Computed values

Crystal & Symmetry & System & Method & Remark & Result \\
\hline
atomic O adsorbed on Ru(0001) precovered with 1.3 dmpd per nm² & - & 1.59 nm² cell, dmpd: 2,4-dimethylpentadienyl & rev-vdW-DF2 & this method missed its lab check on clean surfaces & formation energy (against H2O(g) and H2(g)) -0.59 eV \\
F$_2$/Si(100)-(2×1)-Cl (one Cl bonded to each dimer atom) & - & coverage 0.85 per nm², reacted: split into 2 × F (on Si), 1 F-F bond opened & HSE06-D3//r2SCAN+rVV10 & not checked against measurements; other products may be lower & reactive adsorption energy from the gas (negative if exothermic) -6.70 eV \\
Nb4C3 & Pm-3m & - & r2SCAN+rVV10//rev-vdW-DF2 & not checked against measurements; has imaginary modes & harmonic free energy of formation at 200 °C -0.541 eV/atom; harmonic free energy of formation at 300 °C -0.542 eV/atom; harmonic free energy of formation at 400 °C -0.542 eV/atom \\
zinc blende SiC & - & Ba substitutional on C & DFT-HSE06 & may be too deep; a less sure level & transition level above valence band (+2/+1) 1.65 eV; transition level below conduction band (+2/+1) 0.58 eV \\